Computed values

- α-germanium, migration of the vanadium interstitial, path: the lowest for long-range travel, charge +1: DD-r²SCAN (remark: the same calculation in r2SCAN missed its lab check) lowest principal component of the activation elastic dipole tensor, transition state minus the orientation average of the ground state (positive if the crystal expands) 2.5 eV, middle eigenvalue of ΔP = P$_{saddle}$ − ⟨P$_{ground}$ state⟩, with ⟨ ⟩ the average over orientations (positive for lattice expansion) 3.9 eV, highest principal value of the activation elastic dipole tensor (saddle point minus orientation-averaged ground state, positive for expansion) 5.2 eV
- CuAu-I ordered InGaAs2 [P-4m2], Mn migration by the interstitial mechanism, an ordered alloy, path: the lowest for long-range travel within one plane, charge +2: HSE06 (remark: not checked against measurements) lowest principal component of the activation elastic dipole tensor, transition state minus the orientation average of the ground state (positive if the crystal expands) -0.3 eV, middle eigenvalue of ΔP = P$_{saddle}$ − ⟨P$_{ground}$ state⟩, with ⟨ ⟩ the average over orientations (positive for lattice expansion) 1.2 eV, highest principal value of the activation elastic dipole tensor (saddle point minus orientation-averaged ground state, positive for expansion) 2.8 eV
- hcp Ru [P63/mmc], Mg migration by the vacancy mechanism, path: the lowest for long-range travel, on Ru's site, paired with a vacancy of Ru: PBEsol (remark: a rival form or path lies close; this method missed its lab check) lowest principal component of the activation elastic dipole tensor, transition state minus the orientation average of the ground state (positive if the crystal expands) -1.8 eV, middle eigenvalue of ΔP = P$_{saddle}$ − ⟨P$_{ground}$ state⟩, with ⟨ ⟩ the average over orientations (positive for lattice expansion) -0.9 eV, highest principal value of the activation elastic dipole tensor (saddle point minus orientation-averaged ground state, positive for expansion) 12.3 eV
- zinc-blende GaP [F-43m], Si migration by the interstitial mechanism, path: the lowest for long-range travel, charge +2: HSE06 (remark: a rival form or path lies close; not checked against measurements) lowest principal component of the activation elastic dipole tensor, transition state minus the orientation average of the ground state (positive if the crystal expands) -11.0 eV, middle eigenvalue of ΔP = P$_{saddle}$ − ⟨P$_{ground}$ state⟩, with ⟨ ⟩ the average over orientations (positive for lattice expansion) -4.2 eV, highest principal value of the activation elastic dipole tensor (saddle point minus orientation-averaged ground state, positive for expansion) 12.4 eV
- B31 nickel monosilicide, migration of the He interstitial, path: the lowest for long-range travel along one line: PBEsol (remark: not checked against measurements) lowest principal component of the activation elastic dipole tensor, transition state minus the orientation average of the ground state (positive if the crystal expands) 1.8 eV, middle eigenvalue of ΔP = P$_{saddle}$ − ⟨P$_{ground}$ state⟩, with ⟨ ⟩ the average over orientations (positive for lattice expansion) 3.8 eV, highest principal value of the activation elastic dipole tensor (saddle point minus orientation-averaged ground state, positive for expansion) 5.7 eV
- C [Fd-3m], Mn migration by the interstitial mechanism, path: the lowest for long-range travel, charge 0: PBEsol (remark: a change of spin could lower the barrier; the same calculation in r2SCAN missed its lab check) lowest principal component of the activation elastic dipole tensor, transition state minus the orientation average of the ground state (positive if the crystal expands) -29.1 eV, middle eigenvalue of ΔP = P$_{saddle}$ − ⟨P$_{ground}$ state⟩, with ⟨ ⟩ the average over orientations (positive for lattice expansion) 20.1 eV, highest principal value of the activation elastic dipole tensor (saddle point minus orientation-averaged ground state, positive for expansion) 20.1 eV
- fcc elemental rhodium, vacancy-assisted diffusion of substitutional Mg on Rh sites, path: the lowest for long-range travel: PBEsol (remark: this method missed its lab check) lowest principal component of the activation elastic dipole tensor, transition state minus the orientation average of the ground state (positive if the crystal expands) -1.6 eV, middle eigenvalue of ΔP = P$_{saddle}$ − ⟨P$_{ground}$ state⟩, with ⟨ ⟩ the average over orientations (positive for lattice expansion) 2.4 eV, highest principal value of the activation elastic dipole tensor (saddle point minus orientation-averaged ground state, positive for expansion) 14.1 eV
- zincblende Si$_{0.5}$Ge$_{0.5}$, migration of the Ag interstitial, an ordered alloy, path: the lowest for long-range travel, charge +1: HSE06 (remark: not checked against measurements) lowest principal component of the activation elastic dipole tensor, transition state minus the orientation average of the ground state (positive if the crystal expands) -1.7 eV, middle eigenvalue of ΔP = P$_{saddle}$ − ⟨P$_{ground}$ state⟩, with ⟨ ⟩ the average over orientations (positive for lattice expansion) 3.4 eV, highest principal value of the activation elastic dipole tensor (saddle point minus orientation-averaged ground state, positive for expansion) 3.4 eV
- α-quartz germanium(IV) oxide, migration of the As interstitial, path: the lowest for long-range travel along one line, charge +3: PBEsol (remark: a rival form or path lies close; not checked against measurements) lowest principal component of the activation elastic dipole tensor, transition state minus the orientation average of the ground state (positive if the crystal expands) -6.3 eV, middle eigenvalue of ΔP = P$_{saddle}$ − ⟨P$_{ground}$ state⟩, with ⟨ ⟩ the average over orientations (positive for lattice expansion) 0.0 eV, highest principal value of the activation elastic dipole tensor (saddle point minus orientation-averaged ground state, positive for expansion) 1.9 eV
- wurtzite gallium mononitride [P6$_3$mc, no. 186], vacancy-assisted diffusion of substitutional Fe on Ga sites, path: the lowest for long-range travel within one plane, charge -3: r2SCAN (remark: a rival form or path lies close; the supercell may bias an open shell's anisotropy; not checked against measurements) lowest principal component of the activation elastic dipole tensor, transition state minus the orientation average of the ground state (positive if the crystal expands) -12.0 eV, middle eigenvalue of ΔP = P$_{saddle}$ − ⟨P$_{ground}$ state⟩, with ⟨ ⟩ the average over orientations (positive for lattice expansion) -2.0 eV, highest principal value of the activation elastic dipole tensor (saddle point minus orientation-averaged ground state, positive for expansion) 3.7 eV
- beta-gallium sesquioxide [C2/m, no. 12], migration of the Ca interstitial, path: the lowest for long-range travel along one line, charge +2: r2SCAN (remark: a rival form or path lies close; not checked against measurements) lowest principal component of the activation elastic dipole tensor, transition state minus the orientation average of the ground state (positive if the crystal expands) -8.4 eV, middle eigenvalue of ΔP = P$_{saddle}$ − ⟨P$_{ground}$ state⟩, with ⟨ ⟩ the average over orientations (positive for lattice expansion) 3.5 eV, highest principal value of the activation elastic dipole tensor (saddle point minus orientation-averaged ground state, positive for expansion) 15.2 eV
- 4H-carborundum [P6$_3$mc, no. 186], vacancy-assisted diffusion of substitutional Ge on Si sites, path: the lowest for long-range travel within one plane, charge -2: r2SCAN (remark: a rival form or path lies close; the pair may not be bound; the supercell may bias an open shell's anisotropy; not checked against measurements) lowest principal component of the activation elastic dipole tensor, transition state minus the orientation average of the ground state (positive if the crystal expands) -15.0 eV, middle eigenvalue of ΔP = P$_{saddle}$ − ⟨P$_{ground}$ state⟩, with ⟨ ⟩ the average over orientations (positive for lattice expansion) -2.2 eV, highest principal value of the activation elastic dipole tensor (saddle point minus orientation-averaged ground state, positive for expansion) 13.1 eV
- alpha-quartz silicon(IV) oxide [P3$_2$21, no. 154], migration of the Hf interstitial, path: the lowest for long-range travel along one line, charge +4: PBEsol (remark: depends on the cell's size; a rival form or path lies close; not checked against measurements) lowest principal component of the activation elastic dipole tensor, transition state minus the orientation average of the ground state (positive if the crystal expands) -8.5 eV, middle eigenvalue of ΔP = P$_{saddle}$ − ⟨P$_{ground}$ state⟩, with ⟨ ⟩ the average over orientations (positive for lattice expansion) 3.6 eV, highest principal value of the activation elastic dipole tensor (saddle point minus orientation-averaged ground state, positive for expansion) 7.5 eV
- delta-titanium(III) nitride, vacancy-assisted diffusion of substitutional S on N sites, path: the lowest for long-range travel: r2SCAN (remark: a rival form or path lies close; not checked against measurements) lowest principal component of the activation elastic dipole tensor, transition state minus the orientation average of the ground state (positive if the crystal expands) -12.7 eV, middle eigenvalue of ΔP = P$_{saddle}$ − ⟨P$_{ground}$ state⟩, with ⟨ ⟩ the average over orientations (positive for lattice expansion) 0.4 eV, highest principal value of the activation elastic dipole tensor (saddle point minus orientation-averaged ground state, positive for expansion) 27.4 eV
- elemental silicon-I, migration of the La interstitial, path: the lowest for long-range travel, charge +3: r2SCAN (remark: a change of spin could lower the barrier; this method missed its lab check) lowest principal component of the activation elastic dipole tensor, transition state minus the orientation average of the ground state (positive if the crystal expands) -5.3 eV, middle eigenvalue of ΔP = P$_{saddle}$ − ⟨P$_{ground}$ state⟩, with ⟨ ⟩ the average over orientations (positive for lattice expansion) -4.9 eV, highest principal value of the activation elastic dipole tensor (saddle point minus orientation-averaged ground state, positive for expansion) 10.5 eV
- ordered Hf$_{0.5}$Zr$_{0.5}$O$_2$ [Pc, no. 7], migration of the In interstitial, an ordered alloy, path: the lowest for long-range travel along one line, charge +3: HSE06 (remark: depends on the cell's size; a rival form or path lies close; not checked against measurements) lowest principal component of the activation elastic dipole tensor, transition state minus the orientation average of the ground state (positive if the crystal expands) -14.3 eV, middle eigenvalue of ΔP = P$_{saddle}$ − ⟨P$_{ground}$ state⟩, with ⟨ ⟩ the average over orientations (positive for lattice expansion) -0.6 eV, highest principal value of the activation elastic dipole tensor (saddle point minus orientation-averaged ground state, positive for expansion) 13.4 eV
- θ-tantalum(III) nitride [P$\bar{6}$m2, no. 187], vacancy-assisted diffusion of substitutional Si on Ta sites, path: the lowest for long-range travel within one plane: PBEsol (remark: not checked against measurements) lowest principal component of the activation elastic dipole tensor, transition state minus the orientation average of the ground state (positive if the crystal expands) 3.4 eV, middle eigenvalue of ΔP = P$_{saddle}$ − ⟨P$_{ground}$ state⟩, with ⟨ ⟩ the average over orientations (positive for lattice expansion) 5.5 eV, highest principal value of the activation elastic dipole tensor (saddle point minus orientation-averaged ground state, positive for expansion) 15.1 eV
- Cu [Fm-3m], Mo migration by the vacancy mechanism, path: the lowest for long-range travel, on Cu's site, paired with a vacancy of Cu: PBEsol (remark: a rival form or path lies close; this method missed its lab check) lowest principal component of the activation elastic dipole tensor, transition state minus the orientation average of the ground state (positive if the crystal expands) -6.7 eV, middle eigenvalue of ΔP = P$_{saddle}$ − ⟨P$_{ground}$ state⟩, with ⟨ ⟩ the average over orientations (positive for lattice expansion) -0.5 eV, highest principal value of the activation elastic dipole tensor (saddle point minus orientation-averaged ground state, positive for expansion) 4.6 eV
- monoclinic ZrO2 [P21/c], La migration by the interstitial mechanism, path: the lowest for long-range travel along one line, charge +3: r2SCAN (remark: a rival form or path lies close; not checked against measurements) lowest principal component of the activation elastic dipole tensor, transition state minus the orientation average of the ground state (positive if the crystal expands) -13.4 eV, middle eigenvalue of ΔP = P$_{saddle}$ − ⟨P$_{ground}$ state⟩, with ⟨ ⟩ the average over orientations (positive for lattice expansion) -9.4 eV, highest principal value of the activation elastic dipole tensor (saddle point minus orientation-averaged ground state, positive for expansion) 1.1 eV
- wurtzite AlN [P63mc], He migration by the interstitial mechanism, path: the lowest for long-range travel along one line, charge 0: PBEsol (remark: not checked against measurements) lowest principal component of the activation elastic dipole tensor, transition state minus the orientation average of the ground state (positive if the crystal expands) -2.5 eV, middle eigenvalue of ΔP = P$_{saddle}$ − ⟨P$_{ground}$ state⟩, with ⟨ ⟩ the average over orientations (positive for lattice expansion) 5.5 eV, highest principal value of the activation elastic dipole tensor (saddle point minus orientation-averaged ground state, positive for expansion) 5.5 eV
- wurtzite zinc monoxide [P6$_3$mc, no. 186], migration of the H interstitial, path: the lowest for long-range travel, charge +1: r2SCAN (remark: a rival form or path lies close; not checked against measurements) lowest principal component of the activation elastic dipole tensor, transition state minus the orientation average of the ground state (positive if the crystal expands) -10.3 eV, middle eigenvalue of ΔP = P$_{saddle}$ − ⟨P$_{ground}$ state⟩, with ⟨ ⟩ the average over orientations (positive for lattice expansion) -3.0 eV, highest principal value of the activation elastic dipole tensor (saddle point minus orientation-averaged ground state, positive for expansion) -0.9 eV
- monoclinic HfO2 [P21/c], Ar migration by the interstitial mechanism, path: the lowest for long-range travel within one plane, charge 0: HSE06 (remark: not checked against measurements) lowest principal component of the activation elastic dipole tensor, transition state minus the orientation average of the ground state (positive if the crystal expands) -1.8 eV, middle eigenvalue of ΔP = P$_{saddle}$ − ⟨P$_{ground}$ state⟩, with ⟨ ⟩ the average over orientations (positive for lattice expansion) 14.7 eV, highest principal value of the activation elastic dipole tensor (saddle point minus orientation-averaged ground state, positive for expansion) 27.5 eV
- Al [Fm-3m], B migration by the interstitial mechanism, path: the lowest for long-range travel: PBEsol (remark: this method missed its lab check) lowest principal component of the activation elastic dipole tensor, transition state minus the orientation average of the ground state (positive if the crystal expands) -3.0 eV, middle eigenvalue of ΔP = P$_{saddle}$ − ⟨P$_{ground}$ state⟩, with ⟨ ⟩ the average over orientations (positive for lattice expansion) -0.3 eV, highest principal value of the activation elastic dipole tensor (saddle point minus orientation-averaged ground state, positive for expansion) 10.3 eV
- hexagonal lanthanum sesquioxide [P$\bar{3}$m1, no. 164], migration of the Sn interstitial, path: the lowest for long-range travel within one plane, charge 0: HSE06 (remark: not checked against measurements) lowest principal component of the activation elastic dipole tensor, transition state minus the orientation average of the ground state (positive if the crystal expands) -10.1 eV, middle eigenvalue of ΔP = P$_{saddle}$ − ⟨P$_{ground}$ state⟩, with ⟨ ⟩ the average over orientations (positive for lattice expansion) -5.3 eV, highest principal value of the activation elastic dipole tensor (saddle point minus orientation-averaged ground state, positive for expansion) 15.3 eV
- zirconium(IV) silicate (ZrSiO$_4$) [I4$_1$/amd, no. 141], migration of the F interstitial, path: the lowest for long-range travel along one line, charge -1: HSE06 (remark: a rival form or path lies close; not checked against measurements) lowest principal component of the activation elastic dipole tensor, transition state minus the orientation average of the ground state (positive if the crystal expands) -4.4 eV, middle eigenvalue of ΔP = P$_{saddle}$ − ⟨P$_{ground}$ state⟩, with ⟨ ⟩ the average over orientations (positive for lattice expansion) 0.6 eV, highest principal value of the activation elastic dipole tensor (saddle point minus orientation-averaged ground state, positive for expansion) 3.3 eV
- indium gallium zinc oxide (InGaZnO$_4$) [P2/m, no. 10], migration of the Mg interstitial, with its cations ordered, path: the lowest for long-range travel along one line, charge +2: HSE06 (remark: not checked against measurements) lowest principal component of the activation elastic dipole tensor, transition state minus the orientation average of the ground state (positive if the crystal expands) -6.7 eV, middle eigenvalue of ΔP = P$_{saddle}$ − ⟨P$_{ground}$ state⟩, with ⟨ ⟩ the average over orientations (positive for lattice expansion) -0.1 eV, highest principal value of the activation elastic dipole tensor (saddle point minus orientation-averaged ground state, positive for expansion) 6.2 eV
- zincblende indium monophosphide [F$\bar{4}$3m, no. 216], migration of the Na interstitial, path: the lowest for long-range travel, charge +1: PBEsol (remark: the same calculation in r2SCAN missed its lab check) lowest principal component of the activation elastic dipole tensor, transition state minus the orientation average of the ground state (positive if the crystal expands) -3.0 eV, middle eigenvalue of ΔP = P$_{saddle}$ − ⟨P$_{ground}$ state⟩, with ⟨ ⟩ the average over orientations (positive for lattice expansion) 3.3 eV, highest principal value of the activation elastic dipole tensor (saddle point minus orientation-averaged ground state, positive for expansion) 3.3 eV
- cubic boron nitride, migration of the C interstitial, path: the lowest for long-range travel, charge +2: HSE06 (remark: not checked against measurements) lowest principal component of the activation elastic dipole tensor, transition state minus the orientation average of the ground state (positive if the crystal expands) -12.0 eV, middle eigenvalue of ΔP = P$_{saddle}$ − ⟨P$_{ground}$ state⟩, with ⟨ ⟩ the average over orientations (positive for lattice expansion) -3.8 eV, highest principal value of the activation elastic dipole tensor (saddle point minus orientation-averaged ground state, positive for expansion) 18.9 eV
- α-cobalt metal, vacancy-assisted diffusion of substitutional Sn on Co sites, path: the lowest for long-range travel: PBEsol (remark: a rival form or path lies close; the same calculation in RPBE missed its lab check) lowest principal component of the activation elastic dipole tensor, transition state minus the orientation average of the ground state (positive if the crystal expands) -1.3 eV, middle eigenvalue of ΔP = P$_{saddle}$ − ⟨P$_{ground}$ state⟩, with ⟨ ⟩ the average over orientations (positive for lattice expansion) 1.2 eV, highest principal value of the activation elastic dipole tensor (saddle point minus orientation-averaged ground state, positive for expansion) 8.3 eV
- rutile tin(IV) oxide [P4$_2$/mnm, no. 136], migration of the Li interstitial, path: the lowest for long-range travel along one line, charge +1: PBEsol (remark: not checked against measurements) lowest principal component of the activation elastic dipole tensor, transition state minus the orientation average of the ground state (positive if the crystal expands) -2.3 eV, middle eigenvalue of ΔP = P$_{saddle}$ − ⟨P$_{ground}$ state⟩, with ⟨ ⟩ the average over orientations (positive for lattice expansion) -1.9 eV, highest principal value of the activation elastic dipole tensor (saddle point minus orientation-averaged ground state, positive for expansion) 1.1 eV
- cubic boron monoarsenide, migration of the H interstitial, path: the lowest for long-range travel, charge +1: r2SCAN (remark: not checked against measurements) lowest principal component of the activation elastic dipole tensor, transition state minus the orientation average of the ground state (positive if the crystal expands) -5.0 eV, middle eigenvalue of ΔP = P$_{saddle}$ − ⟨P$_{ground}$ state⟩, with ⟨ ⟩ the average over orientations (positive for lattice expansion) -2.7 eV, highest principal value of the activation elastic dipole tensor (saddle point minus orientation-averaged ground state, positive for expansion) -1.8 eV
- α-aluminum(III) oxide [R$\bar{3}$c, no. 167], migration of the Ag interstitial, path: the lowest for long-range travel, charge +2: r2SCAN (remark: a rival form or path lies close; the supercell may bias an open shell's anisotropy; not checked against measurements) lowest principal component of the activation elastic dipole tensor, transition state minus the orientation average of the ground state (positive if the crystal expands) -1.1 eV, middle eigenvalue of ΔP = P$_{saddle}$ − ⟨P$_{ground}$ state⟩, with ⟨ ⟩ the average over orientations (positive for lattice expansion) 4.1 eV, highest principal value of the activation elastic dipole tensor (saddle point minus orientation-averaged ground state, positive for expansion) 19.7 eV